Calculated properties

Compound; Symmetry; Case; Method; Result; experiment
Ti3Mo; Immm; -; r2SCAN; "calculated density 5.98 g/cm3; energy relative to the most stable decomposition products 18 meV per atom; cohesive energy (E_coh) 4.97 eV atom⁻¹; DOS at E_F 1.21 per eV per atom"; -
VTl₅O₅; #1; no spin; r2SCAN+rVV10; "calculated density 8.71 g/cm3; cohesive energy (E_coh) 4.21 eV atom⁻¹"; -
InBr; #63; -; r2SCAN; "calculated density 4.97 g/cm3; energy relative to the most stable decomposition products -25 meV per atom; cohesive energy (E_coh) 2.63 eV atom⁻¹"; density 4.96 g/cm³ (orthorhombic, 298 K)
TmHF₂; #164; -; r2SCAN; calculated density 6.54 g/cm3; -
Cu₂Li₅Si₂; #164; -; r2SCAN; "calculated density 3.11 g/cm3; energy relative to the most stable decomposition products 67 meV per atom; cohesive energy (E_coh) 2.99 eV atom⁻¹; DOS at E_F 0.22 per eV per atom"; -
TiMgCu₂S₄; #111; -; r2SCAN; "calculated density 3.06 g/cm3; energy relative to the most stable decomposition products 57 meV per atom; cohesive energy (E_coh) 4.31 eV atom⁻¹"; -
BCT-ZnO; -; -; r2SCAN; "calculated density 5.47 g/cm3; energy relative to the most stable decomposition products 33 meV per atom; cohesive energy (E_coh) 3.76 eV atom⁻¹"; "ZnO (P63mc): cohesive energy 174 kcal/mol (four-coordinate structure); ZnO (zincite, P63mc): density 5.68 g/cm³ (from specific gravity)"
AgBa₃HBrF₃; #44; -; r2SCAN; "calculated density 5.08 g/cm3; cohesive energy (E_coh) 4.30 eV atom⁻¹"; -
Sc3Ru4Sn; P4/mmm; -; r2SCAN; "calculated density 8.39 g/cm3; energy relative to the most stable decomposition products 48 meV per atom; cohesive energy (E_coh) 5.59 eV atom⁻¹; DOS at E_F 0.78 per eV per atom"; -
Co₄Fe₃Sc; #229; -; r2SCAN; "calculated density 7.60 g/cm3; energy relative to the most stable decomposition products 54 meV per atom; cohesive energy (E_coh) 4.79 eV atom⁻¹; DOS at E_F 0.26 per eV per atom"; -
FeV₆Si; #200; -; r2SCAN; "calculated density 6.42 g/cm3; energy relative to the most stable decomposition products 17 meV per atom; cohesive energy (E_coh) 4.95 eV atom⁻¹; DOS at E_F 0.87 per eV per atom"; -
Al₂Pd₂Ba; #139; -; r2SCAN; "calculated density 5.92 g/cm3; energy relative to the most stable decomposition products 85 meV per atom; cohesive energy (E_coh) 4.16 eV atom⁻¹; DOS at E_F 0.56 per eV per atom"; -